Ti3Sn9O16 [#21]
functional: r2SCAN
volumetric mass density: 5.54 g/cm³
E_hull (compound itself excluded from the hull): 35 meV per atom
cohesive energy Ec: 5.21 eV per atom

ordered Cd0.25Zn0.75S [#215]
functional: r²SCAN+rVV10
volumetric mass density: 4.39 g/cm³
E_hull (compound itself excluded from the hull): 17 meV per atom
cohesive energy Ec: 3.23 eV per atom

Gd6O(CO3)6(OH)4 [#143]
functional: r2SCAN
volumetric mass density: 5.67 g/cm³
E_hull (compound itself excluded from the hull): 27 meV per atom
cohesive energy Ec: 6.07 eV per atom

Ni3GaTe2 [#194]
functional: r2SCAN
volumetric mass density: 7.41 g/cm³
E_hull (compound itself excluded from the hull): -8 meV per atom
cohesive energy Ec: 3.86 eV per atom
total DOS at the Fermi energy: 0.61 per eV per atom

cadmium(II) iodide (CdI2) [#137]
functional: r²SCAN+D4
volumetric mass density: 4.87 g/cm³
experimental value: CdI2 (α): density 5.67 g/cm³

Fe2PtAl2 [I4/mmm]
functional: r2SCAN
volumetric mass density: 9.14 g/cm³
cohesive energy Ec: 4.99 eV per atom
total DOS at the Fermi energy: 0.489 per eV per atom

Sr2Ca3V3O13 [#174]
functional: r²SCAN+rVV10
volumetric mass density: 3.66 g/cm³
cohesive energy Ec: 6.04 eV per atom

johannsenite (CaMnSi2O6)
functional: r²SCAN+U
volumetric mass density: 3.55 g/cm³
E_hull (compound itself excluded from the hull): 0 meV per atom
experimental value: density 3.4 g/cm³ (johannsenite)

Re23OsAl24Si24 [#38]
functional: r2SCAN
volumetric mass density: 9.93 g/cm³
E_hull (compound itself excluded from the hull): 22 meV per atom
cohesive energy Ec: 5.78 eV per atom
total DOS at the Fermi energy: 0.11 per eV per atom

monoclinic copper germanium sulphide
functional: r²SCAN+rVV10
volumetric mass density: 4.54 g/cm³
E_hull (compound itself excluded from the hull): 8 meV per atom
cohesive energy Ec: 4.00 eV per atom
experimental value: density 4.36 g/cm³

K2AgVSe4 [#70]
functional: r²SCAN+rVV10
volumetric mass density: 4.10 g/cm³
cohesive energy Ec: 3.58 eV per atom

Ca2IrN [#63]
functional: LDA
volumetric mass density: 6.67 g/cm³
E_hull (compound itself excluded from the hull): 330 meV per atom
total DOS at the Fermi energy: 0.35 per eV per atom

Al15WO24 [#155]
functional: r2SCAN
volumetric mass density: 4.64 g/cm³
E_hull (compound itself excluded from the hull): 59 meV per atom
cohesive energy Ec: 6.41 eV per atom

Pb2Gd2O7 pyrochlore
functional: r2SCAN
volumetric mass density: 9.00 g/cm³
E_hull (compound itself excluded from the hull): -65 meV per atom
cohesive energy Ec: 5.33 eV per atom

NaLiBe3O4 [#87]
functional: r2SCAN
volumetric mass density: 2.84 g/cm³
E_hull (compound itself excluded from the hull): 9 meV per atom
cohesive energy Ec: 5.40 eV per atom

Y2BiInS6 [Ibca]
functional: r2SCAN
volumetric mass density: 4.50 g/cm³
E_hull (compound itself excluded from the hull): 52 meV per atom
cohesive energy Ec: 4.52 eV per atom

EuAg7GaSn3Te4Se8 [#1]
functional: r²SCAN+rVV10
volumetric mass density: 6.00 g/cm³
E_hull (compound itself excluded from the hull): 92 meV per atom
cohesive energy Ec: 3.28 eV per atom

K2TaNCl4 [P4mm]
functional: r²SCAN+rVV10
volumetric mass density: 3.45 g/cm³
cohesive energy Ec: 4.31 eV per atom

TiCoP [#62]
functional: r2SCAN
volumetric mass density: 6.36 g/cm³
E_hull (compound itself excluded from the hull): -153 meV per atom
cohesive energy Ec: 5.40 eV per atom
total DOS at the Fermi energy: 0.17 per eV per atom

KGaTa4Te4 [Immm]
functional: r²SCAN+rVV10
volumetric mass density: 8.31 g/cm³
E_hull (compound itself excluded from the hull): -31 meV per atom
cohesive energy Ec: 5.30 eV per atom
total DOS at the Fermi energy: 0.25 per eV per atom

Ca3YbS4 [#47]
functional: r2SCAN
volumetric mass density: 3.86 g/cm³
E_hull (compound itself excluded from the hull): 8 meV per atom
cohesive energy Ec: 4.96 eV per atom

ordered Sc0.8In0.2N [#166]
functional: r²SCAN+rVV10
volumetric mass density: 5.24 g/cm³
E_hull (compound itself excluded from the hull): 45 meV per atom
cohesive energy Ec: 6.14 eV per atom

BSCl [P-3m1]
functional: r²SCAN+D4
volumetric mass density: 2.59 g/cm³
E_hull (compound itself excluded from the hull): 60 meV per atom

Y2V2O7 [Fd-3m]
functional: r²SCAN+U
volumetric mass density: 5.20 g/cm³
E_hull (compound itself excluded from the hull): 40 meV per atom